When the gas-phase dissociative electron attachment e⁻ + As(NEt2)2(OH) → As(NEt2)2⁻ + OH is calculated with PBE0-D3(BJ)//ωB97X-D3(BJ) (remark: not checked against measurements), the thermochemical threshold at 0 K is 2.69 eV.
When the second transition state in the aqueous cleavage of the Si-Cl bond of SiH(SiH3)2-Cl (a cluster model of silicon after a halogen's etch) by HF (3 further explicit waters, etchant at 1 mol/L, associative path; at this point: H transfer) is calculated with B3LYP-D4/C-PCM, the Si–Cl distance to the leaving group is 2.853 Å and the imaginary-mode frequency νi (magnitude) is 203 cm-1.
When polar orthorhombic (Pca21) HfO2 with La on 6.25% of the cation sites and compensating vacancies on 1.56% of the O sites (epitaxially strained to the (001) plane of the polar phase at +2% biaxial strain, in its own lowest-energy orientation, single Hf30La2O63 SQS) is calculated with r2SCAN+rVV10 (remark: not checked against measurements), the smallest pseudocubic lattice constant is 4.991 Å, the middle pseudocubic lattice parameter is 5.144 Å and the longest pseudocubic lattice parameter is 5.369 Å.
When an additional Ir atom in phosphosilicate glass (PSG) containing one P atom for every eight Si atoms (charge state +3, averaged over the lowest-energy site in each cell) is calculated with r2SCAN meta-GGA (remark: this method missed its lab check; the glass is a bond-switching model), the shortest interatomic distance from Ir is 1.82 Å.
We ran RPBE on rescaled r2SCAN geometries on a freestanding (101) thin film (t = 0.75 nm) of CuAl2 [I4/mcm] (conduction along [010] at 300 K, slab of 12 atomic layers cleaved to leave Al 0.34 Å above the underlying Cu plane on each face, ordered array of 4.3 F adatoms per nm² on the upper face) (remark: not checked against measurements) and found that its G_ball/W (ΔEF = -0.2 eV) is 5.93 G₀/nm, its G_ball/W (ΔEF = -0.1 eV) is 6.00 G₀/nm, its G_ball/W (ΔEF = +0.1 eV) is 5.98 G₀/nm and its G_ball/W (ΔEF = +0.2 eV) is 5.73 G₀/nm.
When the nearest metal to an H on metal at an O vacancy holding two H (charge +2) in amorphous In-Ga-Zn oxide (In:Ga:Zn = 3:1:2) is calculated with HSE06 ΔSCF on r2SCAN geometries (remark: not checked against measurements; a learned potential made the glass; without the cell's charged background, about 0.2 eV higher per unit of positive charge; some sites include a lasting rearrangement of the glass), the In 3d BE shift vs. the defect-free film's In mean (average of 4 In sites) is 0.27 eV, the ΔEB(In 3d) relative to the In average in the defect-free film (minimum of 4 In sites) is -0.11 eV and the maximum ΔEB(In 3d) over 4 In-occupied sites, referenced to the mean for In in the defect-free film is 0.52 eV.
We ran GGA-PBEsol on the band of the C-C stretch of CH2 bonded to two C (mixed with the bend of CH bonded to two C and Ir; the 4th highest in wavenumber of 4 such; one mode per cell) at the reacting site after the step O-H* + Ir(EtCp)(cod) → O-Ir(cod)* + EtCpH (cod = 1,5-cyclooctadiene) on low-cristobalite SiO2(101) (single-silanol coverage: 4.9 nm⁻²) (lateral cell size 1.6 nm²) (remark: not checked against measurements; another conformer than in r2SCAN+rVV10; the product may have lower forms; rough, from few k-points) and found that its in-plane infrared intensity Ix + Iy per cell is 0.3 km/mol.
When Y at the Zr position in monoclinic ZrO2 [P21/c] (spin magnetic moments of 2 and 1 μB in charge states +1 and 0, respectively, metastable in charge state +1) is calculated with HSE06 hybrid DFT (remark: the same atoms are lower as another defect; the host also self-traps holes; such energies were too low in their lab check), the E_abs for hole photoemission to the valence band from q = +1 (vertical) is 1.47 eV.